Simulation summary

AlNi$_{2}$Sc (#123) | r²SCAN | density of states within about 0.2 eV of the Fermi level: 0.610 states/eV per atom | mean Fermi velocity: 4.680 10⁵ m/s | Drude plasma energy (mean over directions): 5.757 eV | Drude plasma energy (in the basal plane): 5.516 eV | Drude plasma energy (along c): 6.212 eV | resistivity times mean free path, ρλ (mean over directions): 8.316 10⁻¹⁶ Ω m²
GeO$_{8}$SiZr$_{2}$ (#119) | r²SCAN | lowest optical phonon at the zone centre (negative if imaginary): 122.6 cm⁻¹
Mg$_{2}$O$_{7}$Ta$_{2}$ (#227) | GGA-PBEsol | Poisson's ratio (Hill average): 0.240 | longitudinal speed of sound in a polycrystal: 6.349 km/s | transverse speed of sound in a polycrystal: 3.715 km/s | elastic Debye temperature: 535.9 K
In$_{4}$MgO$_{8}$Zn (#216), -2.25% [111] uniaxial strain | GGA-PBEsol (remark: without LO-TO splitting) | highest zone-center phonon: 587 cm⁻¹
Al$_{2}$As$_{4}$In$_{3}$P (#160) | r²SCAN | hole mass (harmonic mean over directions): 0.169 m_e
Cd$_{3}$S$_{4}$SeZn$_{2}$ (#160) | Stillinger-Weber (force field) | lowest optical phonon at the zone centre (negative if imaginary): 47.43 cm⁻¹
AlGaInSb$_{3}$ (#9) | HISS | calculated smallest direct gap: 1.500 eV
Ba$_{3}$Bi$_{2}$Ca$_{3}$H$_{3}$Sb (#155) | B1WC | calculated band gap: 1.3 eV